First-principles data

At the PBEsol + Landauer transport level, the Al-decorated Σ19 (116)/[1-10] STGB in BCC Mo (substitutional (Mo replaced), solute loading 3.27 atoms per nm²) (remark: the same calculation in r2SCAN missed its lab check on pure metals' clean boundaries; may not be converged) shows an additional specific resistance due to the solute of 0.052 fΩ m², a Sharvin-corrected specific resistance of 0.872 fΩ m², an average probability of electron reflection of 52.6 % and a Landauer G/A of 0.6036 ×10¹⁵ S/m².